DFT results

Within DFT (r2SCAN), a Ga atom (bonded to 4 O; 3.69 Å from the defect) at interstitial H (charge -1; as a hydroxyl; nearest metals Ga at 2.3 Å, Ga at 2.6 Å, In at 2.9 Å, Ga at 2.9 Å and Zn at 3.0 Å) in a-InGaZnO4 (cooling rate 270 K/ps) (remark: such values missed their lab check; a learned potential made the glass; metals trap two of the electrons, and in HSE06 such forms are almost never as stable as charge +1; includes a lasting rearrangement of the glass) is found to have a quadrupole interaction constant C_Q of the ⁷¹Ga nucleus of 15.9 MHz and an asymmetry parameter of the nuclear quadrupole interaction of 0.35.